First-principles data

When YNiSb (#216) is calculated with r2SCAN, the pressure coefficient of the highest-frequency mode is 3.5 cm-1/GPa, the Grüneisen parameter of the highest-frequency mode is 1.74, the minimum mode Grüneisen parameter for frequencies at or above 50 cm-1 is 1.74 and the bulk modulus (K) is 98 GPa.
When BaGa2Sb2O7 (#155) is calculated with r2SCAN, the powder SHG coefficient is 2.02 pm/V, the maximum second-order NLO coefficient d for co-polarized fundamental and SH waves is 2.93 pm/V and the Miller coefficient is 0.152 pm/V.
We ran r2SCAN on Ta5S8 (#194) and found that its one-dimensional rms displacement of Ta atoms at 298 K is 0.059 Å and its one-dimensional rms displacement of S atoms at 298 K is 0.068 Å.
When V2O3 (#15) is calculated with PBEsol+U, the highest polar longitudinal optical phonon frequency is 691 cm⁻¹.
We ran r²SCAN with spin–orbit coupling on holes in PdSiSe3 (#12) (remark: The undoped crystal's own electrons and holes change the coefficient by 10 μV/K or more up to 10¹⁸ per cm³ at 900 K, and the second set's often at heavier doping and lower temperature too. Those values hang on the gap, and on giving electrons and holes the same relaxation time. r2SCAN usually makes a gap too narrow. HSE06 gives these bands a gap of 1.82 eV) and found that its thermoelectric power at 900 K and a carrier density of 1e+18 cm⁻³ is 474 uV/K, its thermoelectric power at 900 K and a carrier density of 1e+19 cm⁻³ is 592 uV/K, its thermoelectric power at 900 K and a carrier density of 1e+20 cm⁻³ is 399 uV/K and its thermoelectric power at 900 K and a carrier density of 1e+21 cm⁻³ is 210 uV/K.
We ran r2SCAN on SrMg2V2O8 (#110) (at T = 300 K) and found that its phonon frequency below which 50% of the heat is carried is 54 cm⁻¹ and its phonon frequency below which 90% of the heat is carried is 298 cm⁻¹.
When huntite (CaMg3(CO3)4) is calculated with r2SCAN, the longitudinal piezoelectric e constant maximised over direction is 0.41 C m⁻², the largest longitudinal piezoelectric modulus d is 4.9 pC/N, the maximum piezoelectric strain constant in shear is 12.2 pC/N, the magnitude of the piezoelectric charge constant under hydrostatic pressure is 0.0 pC/N, the effective g33 along the optimum direction is 66.3 mV m/N and the largest electromechanical coupling k_t² is 1.1 %.
When Ba2GeTe2S2 (P21/m) is calculated with r²SCAN+rVV10, the one-dimensional rms displacement of Ba atoms at 0 K is 0.042 Å, the one-dimensional rms displacement of Ge atoms at 0 K is 0.043 Å, the one-dimensional rms displacement of Te atoms at 0 K is 0.045 Å and the one-dimensional rms displacement of S atoms at 0 K is 0.055 Å.